Computed values

At the PBEsol on rescaled r²SCAN geometries level, a free-standing (101) slab, 1.76 nm thick, of ditantalum silicide (I4/mcm, #140) (27 atomic layers, both faces Ta-terminated and cut 0.34 Å above the next Si layer) shows a density of states at the Fermi level of 0.659 states/(eV atom). According to RPBE on rescaled r²SCAN geometries, a free-standing (11-20) slab, 0.68 nm thick, of ruthenium (P6₃/mmc, #194) (5 atomic layers, with 5 N atoms/nm² adsorbed in an ordered layer on the top face) (remark: functionals differ widely on its moments) has a density of states at the Fermi level (per atom of the conductor) of 1.26 states/(eV atom).